Simulation summary

Formula & Symmetry & Functional & θ$_{D}$ from elastic constants [K] \\
\hline
Ga1 In1 Te4 Zn1 & No. 82 & PET-OMAD-S (machine-learned potential) & 192.4 \\